With rev-vdW-DF2, we obtain for N₂ adsorbed on the bare (100) facet of Cu (intact molecule, surface coverage 0.99 nm^-2) a shortest bond from adsorbate N to surface Cu of 1.98 Å.